Calculated properties

At the r2SCAN on HSE06 geometries level, a manganese substitutional on gallium (Mn<sub>Ga</sub>) in hexagonal gallium mononitride (charge +1, spin 3/2, about Cs symmetry, nucleus: Ga with 4 N at 1.93 to 2.00 Å, 3.2 Å from the atom with the most spin, mean of 2 alike) shows a ⁶⁹Ga quadrupole coupling constant of 15.6 MHz and a N↑ − N↓ in the atom's Voronoi cell of 0.011 electrons. According to r2SCAN on HSE06 geometries, Fe on Ga's site next to Si on Ga's site in β-Ga2O3 [C2/m] (charge +1, spin 5/2, on the Ga site with 4 O at a mean 1.84 Å and the Ga site with 6 O at a mean 2.00 Å, about Cs symmetry, nucleus: Ga with 4 O at 1.83 to 1.87 Å, 3.34 Å from the atom with the most spin, mean of 2 alike) has a ⁶⁹Ga quadrupole coupling constant of 14.9 MHz and a N↑ − N↓ in the atom's Voronoi cell of 0.006 electrons.